Calculated properties

Y3TiO6 [R3, #146] by r2SCAN → max. Γ phonon freq. (computed cell) 614.0 1/cm, maximum spin magnetic moment on a single atom 0.727 Bohr magnetons, formation energy referenced to the R-3c phases of Ti2O3 and Y2O3 54.33 meV per atom
ScCu6O8 [Fm-3m], neutral Cu interstitial, 60-atom cell by r2SCAN → density of states N(E) averaged over approximately E_F ± 0.4 eV 0.427 states/eV per atom
cubic yttrium oxide [Ia-3, #206], point defect Ce_Y (site 1 of 2), 1 in 16 by HSE06 → calculated largest spacing between adjacent energy levels near the Fermi level 3.110 eV, calculated ε(lowest unoccupied) − ε(highest occupied) 2.610 eV, total spin moment m_s of the cell 1 Bohr magnetons, maximum spin magnetic moment on a single atom 0.921 Bohr magnetons [observed: undoped Y2O3 (Ia-3): band gap = 5.6 eV (approximate)]
Ca2CuAgCoO2S2 [I-4m2, #119] by r2SCAN → degree of spin polarisation around E_F -59.61 %